PBEsol gives Ti2Ni2Ga (P4/mbm, tetragonal) a volume per atom of 13.4 Å^3/atom.
HSE06 predicts that ordered Sr0.5Ca0.5S0.5Se0.5 (R3m, rhombohedral) has a calculated largest E_g near the Fermi energy of 3.130 eV and a calculated energy separation between the highest filled and lowest empty states of 3.130 eV.
WC gives a neutral hydrogen interstitial defect (H_i) in ordered Ga0.5Al0.5Bi (R3m, rhombohedral) (28-atom cell, from the pure elements) (remark: doubtful: it includes the strain energy of another functional's geometry) a defect formation energy of 0.99 eV.
LDA predicts that the (11-20) surface plane of ordered CdS0.6Te0.4 (R3m, rhombohedral) (8.6 Å film) has a CBM depth below vacuum of 4.49 eV.
r2SCAN predicts that Ru9Ir5 (P3m1, trigonal) has a formation energy of 0.00 eV atom⁻¹.
HISS gives the (010) surface plane of Pt5NiGeSi2 (Amm2, orthorhombic) (5.8 Å film) a D(E) averaged from about 0.2 eV below to about 0.2 eV above E_F of 0.299 states/eV per atom.
HSE06 predicts that the (001) surface plane of Cs2AgF4 (I4/mmm, tetragonal) (14.4 Å film) has a calculated bandgap of 0.00 eV. In experiments on bulk Cs2AgF4 (phase not stated), the optical gap is 2.2 eV (optical absorption).
r2SCAN+D3(BJ)-ATM predicts that Mo substituting for Zr in ZrB2 (P-3m1) (1 in 18) has a substitution energy of 2.64 eV.
LDA gives TiAgIn (P63/mmc) a D(E) averaged from about 0.2 eV below to about 0.2 eV above E_F of 0.983 states/eV per atom.
HSE06 gives boron substituting for carbon (B_C) (next to 1 Al) in Y3AlC3 (Pmma, orthorhombic) (1 in 12) a substitution energy of 1.02 eV.
optPBE-vdW predicts that Sc10Bi3Sb5Te2 (Amm2, orthorhombic) has a calculated bandgap of 0.00 eV.
LDA+SOC predicts that tellurium substituting for iodine (Te_I) (next to 5 Na and 1 Tl) in Na3TlI4 (Cmmm, orthorhombic) (12.5% Te) (remark: doubtful: the moment doesn't fit the electron count, so bands are partly filled on this k-mesh) has a net magnetic moment of the simulation cell (spin only) of 0.573 Bohr magnetons, a max. atomic spin moment m_s of 0.143 Bohr magnetons and a maximum on-site orbital magnetic moment (absolute value) of 0.025 Bohr magnetons.
r2SCAN predicts that the (100) surface plane of Au3In4Sn2 (I-4m2, tetragonal) (7.0 Å film) (remark: doubtful: the cell's symmetry or starting geometry may have kept it from a lower structure) has a surface energy σ of 0.62 J m⁻².
r2SCAN predicts that the (100) surface plane of KP (potassium monophosphide) (P212121, orthorhombic) (15.0 Å film) (remark: doubtful: the gap is so narrow that the bands may be crossed or inverted) has a calculated E_g^dir of 0.062 eV.
PBEsol predicts that the (11-20) surface plane of wurtzite cadmium(II) oxide (14.5 Å film) has a surface energy σ of 0.85 J m⁻². Experiment gives CdO (Fm-3m) a mean surface energy of 0.5 J/m² (rough surface enthalpy from heat of dissolution of powder, heat of solution calorimetry).
HSEsol gives Hf2Ru (P4/mmm, tetragonal) a D(E) averaged from about 0.2 eV below to about 0.2 eV above E_F of 0.545 states/eV per atom.
PBEsol gives YLuZn2P2O2 (P2/m, monoclinic) a directionally averaged hole effective mass (harmonic mean) of 0.340 m_0 and an excess enthalpy over a mechanical mixture of R-3m LuZnPO and R-3m YZnPO of 0.455 meV per atom.
r2SCAN gives the neutral gold vacancy (V_Au) (next to 8 Au and 4 Pd) in PdAu6Cu (P4/mmm, tetragonal) (32-atom cell, from the pure elements) a defect formation energy of 0.91 eV.
r2SCAN predicts that the (11-20) surface plane of BaInTeO6 (P312, trigonal) (10.9 Å film) has a D(E) averaged from about 0.2 eV below to about 0.2 eV above E_F of 1.159 states/eV per atom.
HSE06@PBE gives the (010) surface plane of TaNbO5 (P21/m, monoclinic) (5.7 Å film) a CBM depth below vacuum of 3.10 eV.
r2SCAN predicts that the (110) surface of ZrAu2Ga (Fm-3m) (7.0 Å film) has a surface energy σ of 1.21 J m⁻².
HSE06+D3 predicts that CdI2 (cadmium(II) iodide) (C2/m, monoclinic) has an a-axis length of 4.276 Å, a lattice parameter c of 42.34 Å, a density of 5.443 g cm⁻³, a mean nearest-neighbor separation of 3.001 Å and an average distance from I to its 3 nearest neighbors of 3.001 Å. In experiments on CdI2 (α (C6), P-3m1), the density is 5.67 g/cm³.
r2SCAN gives the (110) surface plane of TiMoC (I41md, tetragonal) (7.5 Å film) a D(E) averaged from about 0.2 eV below to about 0.2 eV above E_F of 0.577 states/eV per atom.
HSEsol predicts that a (110) film of MnFe2PdNi2 (about 7 Å thick (on the ordered crystal's own axes)) has a calculated bandgap of 0.00 eV.